First-principles data

When a neutral vacant Ni site in Ta₂Pd₉Ni (space group P4/mmm) (periodic cell with 48 atoms) is calculated with DFT-r2SCAN (remark: doubtful), the net spin magnetization integrated over the cell is 4.725 Bohr magnetons.

When Ta at the Ti position in Ti₄O₅ (space group I4/m) (doped with 25% tantalum) is calculated with AM05, the electronic density of states near the Fermi level (within about 0.4 eV) is 0.430 states/eV per atom.